Calculated properties

PBEsol run on TaMo in Pm-3m, (110) surface, 13.6 Å film finished: surface energy σ = 2.9 J m-2
PBE+D3 run on monoclinic Cd₂Zn₂Se₃Te(010) slab in Cm, 6.3 Å thick film finished: electron affinity = 3.7 eV
PBEsol run on rhombohedral AgCu(112̄0) slab in R3̄m, 5.5 Å thick film finished: surface energy σ = 1.3 J m-2
LDA run on rhombohedral InAlNSb(112̄0) slab in R3m, 7.7 Å thick film finished: average nearest-neighbor distance = 2.092 Å, geometric slab thickness excluding atomic radii = 7.211 Å, shortest nearest-neighbor distance = 1.794 Å
MEAM (force field) run on PtCu5 in Cmmm finished: bulk modulus = 153 GPa
PBEsol run on ZnPt, (001) film, around 7 angstroms thick, outermost platinum swapped out for cadmium finished: theoretical band gap = 0.0 eV
PBE run on Hf2Zr2SiN3 in C2/m (remark: doubtful: the cells may differ in a second way, such as a distortion that only some of them made, so their differences needn't come from the stated change) finished: volume per atom = 14 Å³/atom
PBE+D3(BJ) run on monoclinic Bi₄Sb₂Te₉ in C2/m, sheet, number of layers: 1 finished: average nearest-neighbor distance = 3.049 Å, thickness between the outermost atoms = 7.623 Å, lattice parameter a = 4.308 Å, unit-cell edge length b = 22.44 Å